Calculated properties

- isolated slab with 6 metal-atom layers built from bulk ferroelectric Pca21 ZrO2 in the (001) orientation, polar c direction, each 53 Å² 1×2 cell carrying 2 OH⁻ on its positive polar surface and as many H⁺ on its negative one, with 1 Ce in place of Zr in the outermost cation plane on the positive side: r²SCAN+rVV10 (remark: not checked against measurements) average ECN of Ce 4.7, average Ce–ligand distance in the first coordination shell 2.201 Å, average Bader charge of Ce 2.35 e, average change in the vectors between bonded atoms far from any dopant 0.01 Å